First-principles data

formula, space group, case, theory, remark, result
Mg2CdSe3, Cc, Li on the Cd site, DD-RSH-CAM, further charges may be stable, (-/+) defect level above the top of the valence band 0.94 eV; (-/+) defect level below the bottom of the conduction band 2.73 eV
Mg3TeO6, R-3, interstitial Mg, r2SCAN with HSE06 band edges, further charges may be stable, (+/2+) defect level above the top of the valence band 4.16 eV; (+/2+) defect level below the bottom of the conduction band 0.94 eV; (0/+) defect level above the top of the valence band 4.16 eV; (0/+) defect level below the bottom of the conduction band 0.94 eV
Na3AsS3, P213, N on S's site, HSE06, -, (+/2+) defect level above the top of the valence band 0.24 eV; (+/2+) defect level below the bottom of the conduction band 3.20 eV; (0/+) defect level above the top of the valence band 1.02 eV; (0/+) defect level below the bottom of the conduction band 2.41 eV; (-/0) defect level above the top of the valence band 1.50 eV; (-/0) defect level below the bottom of the conduction band 1.93 eV
tetragonal YNbO4, -, H interstitial, HSE06, further charges may be stable, (-/+) defect level above the top of the valence band 4.13 eV; (-/+) defect level below the bottom of the conduction band 1.32 eV
CaInF5, C2/c, Ca-on-In antisite defect, DD-RSH-CAM, further charges may be stable, (0/+) defect level above the top of the valence band 2.05 eV; (0/+) defect level below the bottom of the conduction band 9.66 eV; (-/0) defect level above the top of the valence band 4.68 eV; (-/0) defect level below the bottom of the conduction band 7.03 eV
wurtzite GaN, P6_3mc, pair made of Cd on the Ga site and a Ga vacancy, r2SCAN, Cd_Ga–v_Ga(0) can rearrange into a lower defect; the host may rearrange around Cd_Ga–v_Ga(0); Cd_Ga–v_Ga can rearrange into a lower defect, (2-/0) defect level above the top of the valence band 1.05 eV
WMoSe4, P-6m2, W vacancy, r2SCAN+rVV10 with HSE06 band edges, -, (-/0) defect level above the top of the valence band 0.58 eV; (-/0) defect level below the bottom of the conduction band 0.84 eV; (2-/-) defect level above the top of the valence band 1.02 eV; (2-/-) defect level below the bottom of the conduction band 0.40 eV
Hg2GeO4, Fddd, Ge vacancy, HSE06, further charges may be stable, (2+/3+) defect level above the top of the valence band 0.45 eV; (2+/3+) defect level below the bottom of the conduction band 1.84 eV; (+/2+) defect level above the top of the valence band 1.16 eV; (+/2+) defect level below the bottom of the conduction band 1.13 eV; (0/+) defect level above the top of the valence band 1.22 eV; (0/+) defect level below the bottom of the conduction band 1.07 eV
BaPd(SO4)2, C2/m, H interstitial, HSE06, -, (0/+) defect level above the top of the valence band 1.93 eV; (0/+) defect level below the bottom of the conduction band 1.39 eV
Zn2SnSiP4, I-4, C on P's site, r2SCAN with HSE06 band edges, -, (-/0) defect level above the top of the valence band 0.04 eV; (-/0) defect level below the bottom of the conduction band 1.91 eV
kesterite Cu2ZnSnSe4, -, "Pr on the Cu site, on the 2a site, fractional coordinates 0, 0, 0", r2SCAN with HSE06 band edges, further charges may be stable; 4f levels left out, (+/2+) defect level above the top of the valence band 0.76 eV; (+/2+) defect level below the bottom of the conduction band 0.02 eV; (0/+) defect level above the top of the valence band 0.77 eV; (0/+) defect level below the bottom of the conduction band 0.01 eV
CdZnSe2, P-4m2, Zn vacancy, r2SCAN+rVV10 with HSE06 band edges, further charges may be stable, (2-/-) defect level above the top of the valence band 0.86 eV; (2-/-) defect level below the bottom of the conduction band 0.98 eV
paralstonite BaCa(CO3)2, -, "F on the O site, 6g (0.18, 0.65, 0.18)", HSE06, -, (-/+) defect level above the top of the valence band 3.19 eV; (-/+) defect level below the bottom of the conduction band 2.91 eV
Ba4Sn3O10, I4/mmm, interstitial O, HSE06, -, (0/+) defect level above the top of the valence band 0.80 eV; (0/+) defect level below the bottom of the conduction band 2.33 eV; (2-/0) defect level above the top of the valence band 2.78 eV; (2-/0) defect level below the bottom of the conduction band 0.35 eV
A-La2O3, -, F on the O site, HSE06, -, (-/+) defect level above the top of the valence band 5.02 eV; (-/+) defect level below the bottom of the conduction band 0.28 eV
Mg2Ti3O8, P6_3mc, "Mn on the Mg site, Wyckoff position 2b at (1/3, 2/3, 0.39)", r2SCAN with HSE06 band edges, further charges may be stable, (0/+) defect level above the top of the valence band 3.12 eV; (0/+) defect level below the bottom of the conduction band 1.27 eV
ZnTe, P6_3mc, "I on the Te site, Wyckoff position 2b at (1/3, 2/3, 0.84)", r2SCAN+rVV10 with HSE06 band edges, further charges may be stable, (-/+) defect level above the top of the valence band 2.24 eV; (-/+) defect level below the bottom of the conduction band 0.08 eV
Ag2Al2TeSe3, C2, Sr on Ag's site, r2SCAN+rVV10 with HSE06 band edges, -, (0/+) defect level above the top of the valence band 2.16 eV; (0/+) defect level below the bottom of the conduction band 0.03 eV
ZnInGaO4, R3m, Sn on the Zn site, r2SCAN with HSE06 band edges, further charges may be stable, (+/2+) defect level above the top of the valence band 2.90 eV; (+/2+) defect level below the bottom of the conduction band 0.11 eV; (0/+) defect level below the bottom of the conduction band 0.03 eV
zincblende ZnSe, F-43m, H interstitial, HSE06, -, (-/+) defect level above the top of the valence band 1.76 eV; (-/+) defect level below the bottom of the conduction band 0.65 eV
Sb2S3, C2/m, "Sn on the Sb site, crystallographic site 4i, (x, y, z) = (0.13, 0, 0.49)", DD-RSH-CAM, -, (-/+) defect level above the top of the valence band 0.73 eV; (-/+) defect level below the bottom of the conduction band 1.02 eV
Ag6Mo10O33, P-1, "Nd on the Ag site, crystallographic site 2i, (x, y, z) = (0.16, 0.48, 0.21)", HSE06, further charges may be stable; 4f levels left out, (+/2+) defect level above the top of the valence band 2.29 eV; (+/2+) defect level below the bottom of the conduction band 0.83 eV
MoO3, Pna2_1, Mo vacancy, r2SCAN with HSE06 band edges, further charges may be stable, (+/2+) defect level above the top of the valence band 1.26 eV; (+/2+) defect level below the bottom of the conduction band 1.81 eV; (0/+) defect level above the top of the valence band 1.34 eV; (0/+) defect level below the bottom of the conduction band 1.74 eV; (2-/0) defect level above the top of the valence band 1.47 eV; (2-/0) defect level below the bottom of the conduction band 1.61 eV
BaGa2As2, P2_1/c, "Ga vacancy, Wyckoff 4e, x = 0.44, y = 0.01, z = 0.76", r2SCAN+rVV10 with HSE06 band edges, -, (3-/-) defect level above the top of the valence band 1.04 eV; (3-/-) defect level below the bottom of the conduction band 0.70 eV
AgAuO2, P2_1/c, H interstitial, HSE06, -, (0/+) defect level above the top of the valence band 1.73 eV; (0/+) defect level below the bottom of the conduction band 0.08 eV
MgSnSb2, I-42d, Li on the Mg site, DD-RSH-CAM, -, (-/0) defect level above the top of the valence band 0.02 eV; (-/0) defect level below the bottom of the conduction band 1.10 eV
CuPt-ordered InGaP2, -, H interstitial, DD-RSH-CAM, -, (-/+) defect level above the top of the valence band 1.20 eV; (-/+) defect level below the bottom of the conduction band 0.36 eV
Cu2MgSnTe4, I-4, Sn-on-Mg antisite defect, r2SCAN+rVV10 with HSE06 band edges, further charges may be stable, (+/2+) defect level above the top of the valence band 0.35 eV; (+/2+) defect level below the bottom of the conduction band 0.36 eV; (0/+) defect level above the top of the valence band 0.67 eV; (0/+) defect level below the bottom of the conduction band 0.04 eV
bromellite (BeO), -, pair made of B on the Be site and F on the O site, HSE06, B_Be–F_O(-3) can rearrange into a lower defect; B_Be–F_O(-4) can rearrange into a lower defect; B_Be–F_O(-4) may not be converged; B_Be–F_O can rearrange into a lower defect, (4-/3-) defect level above the top of the valence band 8.64 eV; (4-/3-) defect level below the bottom of the conduction band 0.94 eV
CaSc2S4, Pnma, "Ca-on-Sc antisite defect, crystallographic site 4c, frac. coords. [0.06, 0.25, 0.39]", r2SCAN with HSE06 band edges, further charges may be stable, (-/0) defect level above the top of the valence band 0.11 eV; (-/0) defect level below the bottom of the conduction band 2.16 eV
Hg2P2Se6, C2/c, "Se vacancy, 8f (0.21, 0.11, 0.16)", DD-RSH-CAM, -, (2-/0) defect level above the top of the valence band 2.09 eV; (2-/0) defect level below the bottom of the conduction band 0.04 eV
chalcopyrite BeSiAs2, -, Si-on-As antisite defect, r2SCAN with HSE06 band edges, -, (-/0) defect level above the top of the valence band 0.23 eV; (-/0) defect level below the bottom of the conduction band 1.42 eV